Simulation summary

Task: estimate the DD-r²SCAN result for a nitrogen-for-oxygen substitution (N_O) in monoclinic ZrO2 (O site type: 3 × Zr at mean 2.09 Å, spin polarization 0 μB at q = +1 and 1 μB at q = 0) (remark: one charge is never the lowest (negative U); a lower electronic state was found; one vibration describes it poorly; the host also self-traps holes; from an extrapolated curve; such barriers missed their lab check, and real ones can be far lower).
Answer: Marcus activation energy for hole capture by the defect in charge state 0 0.10 eV

Task: estimate the HSE06 on r²SCAN geometries result for an O atom (bonded to 3 In and 1 Zn; to 3 In without the defect; 2.27 Å from the defect) at interstitial H (charge -1; as a hydroxyl; nearest metals Zn at 2.4 Å, Zn at 2.6 Å, Ga at 2.7 Å, In at 2.7 Å and In at 3.0 Å) in amorphous indium gallium zinc oxide with an atomic ratio of In:Ga:Zn = 3:2:1 (remark: such values missed their lab check; a learned potential made the glass; metals trap two of the electrons, and in HSE06 such forms are almost never as stable as charge +1; includes a lasting rearrangement of the glass; the sign means little, as η is near 1).
Answer: ¹⁷O quadrupole coupling C_Q (eQV_zz/h) 2.12 MHz

Task: estimate the harmonic transition-state theory on r²SCAN+rVV10//rev-vdW-DF2 result for the reaction NiCp(NO)* → Ni(cyclo[CCHCHCHCH])(NO)* + H* on Ni/Si-terminated NiSi(111) precovered with 2.6 Si per nm² (1.16 nm² of surface per periodic cell) (remark: the same calculation in rev-vdW-DF2 missed its lab check on clean surfaces' barriers; may be too fast, as any rise to the separated fragments isn't counted).
Answer: log10 of the probability of reaction per surface impingement from the gas at 300 °C 0.0

Q: What does harmonic transition-state theory on r²SCAN+rVV10//rev-vdW-DF2 give for the elementary step RhH(CO)4* + H* ⟶ Rh(CO)4* + H2* on H-precovered Rh(111) at 9.9 H per nm² (1.01 nm² of surface per periodic cell) (remark: the same calculation in rev-vdW-DF2 missed its lab check on clean surfaces' barriers; an adsorbed state may be short-lived; it may split as it lands; the path may rise further; only an estimate, as no saddle converged; the slab's lower magnetic state isn't used; may be too fast, as any rise to the separated fragments isn't counted)?
A: The log10 k_fwd (s⁻¹ per site, unit coverages) at 200 °C is 6.8, the log10 k_fwd (s⁻¹ per site, unit coverages) at 300 °C is 8.1 and the log10 k_fwd (s⁻¹ per site, unit coverages) at 400 °C is 9.0.

Task: estimate the HSE06 ΔSCF on r²SCAN+rVV10 geometries result for an N atom (in C8H21N2Si; bonded to H, C and Si, and to Cu of the surface) of reacted SiH2(NHtBu)2 (split into C8H21N2Si (on Cu and O) and OH (with O from the slab, with no bond to the surface)) on bare Cu2O (111) substrate (adsorbed at an areal density of 0.81/nm²) (remark: not checked against measurements; another termination may be more stable; the surface is metastable, as it has a lower form; includes a rearrangement of the slab; other products may be lower).
Answer: core-level N 1s binding-energy shift (relative to N bonded to H, C and Si in gaseous SiH2(NHtBu)2) 1.10 eV

Q: What does HSE06 give for a rhodium-for-hafnium substitution (Rh_Hf) in ZrHfO4 in Pc (polar orthorhombic phase, Hf and Zr in alternate (001) planes, charge 0, spin 1/2, about C1 symmetry, nucleus: O with 1 Rh at 1.94 Å and 2 Zr at 2.06 to 2.21 Å, 1.94 Å from the atom with the most spin)?
A: The ¹⁷O isotropic hyperfine coupling constant is -13.2 MHz, the ¹⁷O anisotropic hfi parameter (A∥ − a)/2 is -13.8 MHz, the electric quadrupole interaction constant eQV_zz/h of O-17 is -6.77 MHz, the η_EFG is 0.60, the spin density integrated over the atom's Voronoi cell is 0.066 electrons and the s contribution to the site's PAW-sphere spin magnetisation is 0.002 electrons.

Q: What does GGA-PBEsol give for ZnSe in F-43m ([110] tensile deformation with full transverse and shear relaxation)?
A: The true stress σ at a tensile strain of 1% is 0.78 GPa, the true stress σ at a tensile strain of 2.5% is 1.89 GPa, the true stress σ at a tensile strain of 5% is 3.57 GPa, the true stress σ at a tensile strain of 7.5% is 5.06 GPa, the true stress σ at a tensile strain of 10% is 6.35 GPa and the true stress σ at a tensile strain of 12.5% is 7.42 GPa.

Q: What does transition-state theory on ωB97M-V//r²SCAN+rVV10 give for the reaction OH* + NH3 → NH2* + H2O (surface group's replacement) on hydroxylated β-Ga2O3(010) with 5.8 terminal and 5.8 bridging OH/nm² (cell cross-section 1.37 nm² parallel to the surface) (remark: not checked against measurements; the barrier may be largely the molecule's release from another site; the products lie above the transition state)?
A: The common logarithm of the rate constant in s⁻¹ for the adsorbed reactant to cross the barrier at 400 °C is 5.2.

Task: estimate the r²SCAN on HSE06 geometries result for a fluorine-for-oxygen substitution neighboring a fluorine-for-oxygen substitution (F_O–F_O) in zircon (ZrSiO4) (charge +1, spin 1/2, about C2 symmetry, nucleus: O with 1 Si at 1.63 Å and 2 Zr at 2.16 to 2.24 Å, 2.24 Å from the atom with the most spin, mean of 2 alike) (remark: this charge is never the stable one).
Answer: electric quadrupole interaction constant eQV_zz/h of O-17 -2.83 MHz and spin density integrated over the atom's Voronoi cell 0.006 electrons

Q: What does optB88-vdW//rev-vdW-DF2 give for O3 adsorbed on Ru(0001) precovered with 5.9 CH3 per nm² (1.02 nm² cell) (remark: the same calculation in rev-vdW-DF2 missed its lab check on clean surfaces; includes a transfer of charge that depends on the cell, and is probably overstated; an adsorbed state may be short-lived; only a state on top of the layer, and a chemisorbed one may have been missed; it may split as it lands)?
A: The E_ads (negative if bound) is -1.02 eV.

Q: What does ωB97M-V//ωB97X-D3(BJ) give for the gas-phase dissociation CoCp(CO)(NMe3)⁻ (in loosely held pieces) → CoCp(NMe3)⁻ (as loosely held pieces) + CO (remark: not checked against measurements; spin-contaminated)?
A: The energy of dissociation at 0 K is 2.05 eV.

Q: What does ωB97M-V//ωB97X-D3(BJ) give for the gas-phase dissociative electron attachment e⁻ + MoF5(hmds) → MoF4(hmds) + F⁻ (hmds: bis(trimethylsilyl)amido) (remark: not checked against measurements)?
A: The thermochemical threshold at 0 K is -0.13 eV.

Task: estimate the HSE06 result for a silicon-for-arsenic substitution neighboring a zinc-for-gallium substitution (Si_As–Zn_Ga) in zinc-blende GaAs (charge -1, spin 1/2, about C3v symmetry, nucleus: As with 4 Ga at 2.45 to 2.46 Å, 8.05 Å from the atom with the most spin, mean of 3 alike) (remark: the isotropic part lacks core polarization; in a test radical the isotropic part was over 25% off the all-electron value).
Answer: Fermi contact hyperfine constant of ⁷⁵As 9.02 MHz and b(⁷⁵As) (anisotropic hf term, A∥ = a + 2b) 4.75 MHz

Task: estimate the r²SCAN ΔSCF on r²SCAN+rVV10 geometries result for a Mo atom (bonded to 2 O and 2 Cl, and to 2 O of the surface) of intact adsorbed MoO2Cl2 on hydroxylated (-111) surface of monoclinic HfO2 (2.3 terminal OH/nm², 2.3 bridging OH/nm², 2.3 H2O/nm²) (adsorbed at an areal density of 0.76/nm²) (remark: not checked against measurements; a bond of the surface opens; less sure, as electrons probably drifted into a level that the hole pulls down; less sure for a transition metal in a compound).
Answer: binding-energy shift ΔEB of the Mo 3d5/2 level from that of Mo bound to 2 O and 2 Cl in gaseous MoO2Cl2 -2.08 eV and final-state contribution to the Mo 3d5/2 core-level shift relative to Mo bonded to 2 O and 2 Cl in gas-phase MoO2Cl2 -1.91 eV

Q: What does r²SCAN give for W replacing Si at the C-core Frank partial of vacancy type in SiC in P6_3mc (4H polytype, b = 1/4[0001], ξ along ⟨11-20⟩, faulted (0001) plane, lowest-energy core among those searched, 12.3 Å line length per defect)?
A: The dNN(W) at the dislocation core, q = 0 is 1.98 Å, the Löwdin atomic charge of W at the dislocation core (defect charge state 0) is 1.00 e, the Hirshfeld-projected atomic moment of tungsten at the dislocation core for defect charge 0 is 1.27 μ_B, the separation between the most favourable binding site and the centre of the dislocation core in charge state 0 is 2.3 Å and the excess Voronoi volume of its most stable site in the clean dislocation core, for charge state 0 is 10.4 %.

Q: What does r²SCAN ΔSCF on r²SCAN+rVV10 geometries give for a surface Zn atom (bonded to 4 O; 1.3 Å below the adsorbate-free surface's top heavy atom) beside the adsorbed product of the step O-Sn(OMe)3* + H2O → O-Sn(OH)(OMe)2* + MeOH (earlier: Sn(OMe)4 monomer binds at O-H and loses OMe as MeOH) on hydroxylated wurtzite ZnO(0001), with 5.6 bridging OH per nm² (coverage 0.92 per nm²) (remark: its lab check passed, but had no case like this; the slab has an unscreened polarization field; the slab's own field lowers the top's lines by roughly 0.2 eV against the substrate's; the product may have lower forms)?
A: The Zn 2p3/2 binding energy shift relative to the substrate peak is 0.69 eV and the ΔBE_initial(Zn 2p3/2) vs. substrate peak is 0.52 eV.